Calculated properties

With r2SCAN+rVV10, we obtain for a substitutional zinc impurity at the palladium site ($\mathrm{Zn_{Pd}}$) (next to 2 Mg, 4 Mn and 6 Pd) in MgMn$_{2}$Pd$_{5}$ (space group #12) (on 1 of 20 sublattice sites) a density of states within about 0.4 eV of the Fermi level of 0.360 states/eV per atom, a spin polarisation near the Fermi level of 0.93 %, a net spin moment of the cell of 0.210 μB and a largest spin moment on one atom of 4.203 μB.
Calculations on a substitutional tantalum impurity at the niobium site ($\mathrm{Ta_{Nb}}$) in foordite tin niobate (on 1 of 8 sublattice sites) with r2SCAN+SOC yield a calculated widest gap near the Fermi level of 2.087 eV and a calculated gap between filled and empty levels of 2.087 eV. As measured, undoped SnNb2O6 (C2/c) has an optical gap of 2.3 eV (powder, diffuse reflectance).
With DFT-r2SCAN, we obtain for FeRuRh8Ni2 (space group Cm) a mean distance from Ru to its 12 nearest neighbours of 2.656 Å and a mean distance from Fe to its 12 nearest neighbours of 2.655 Å.
Calculations on W$_{3}$RhB$_{3}$ (space group #63) with DFT (LDA) yield a density of states within about 0.4 eV of the Fermi level of 0.412 states/eV per atom.
Calculations on a (0 0 1) slab of RhAsP (space group #4) (slab thickness = 13.7 Å) with DFT-HSE06 yield a calculated band gap of 0.00 eV.
With PET-OMAD-S (machine-learned potential), we obtain for CsCuZnSe2 (space group Cmme) a bulk modulus of 24 GPa.
With DFT-PBEsol, we obtain for the (001) surface of V2Pd3 (space group Cmcm) (6.5 Å film) (remark: doubtful) a calculated band gap of 0.00 eV.
Calculations on MnNi$_{6}$Ga (space group #187) with PBEsol+DMFT yield a calculated band gap of 0.00 eV.